formula & case & functional & remark & peak energy of the proposed reaction pathway with respect to the gaseous reactant [eV] \\
\hline
the reaction Si3H8* → SiH3SiH2* + SiH3* on Si-terminated Mo3Si(110) precovered with 17.0 O per nm² & 1.35 nm² cell & rev-vdW-DF2 & this method missed its lab check on clean surfaces' barriers; the layer has a lower arrangement that the search missed; the surface itself rearranges; the program warned about an electronic state; counts from the reactant's rearranged layer; the top may be too high, as its layer is in a higher form than the reactant's; the search may have missed a lower arrangement of the layer; may include a further rebuilding of the surface; no saddle, and the path may rise further & 2.34 \\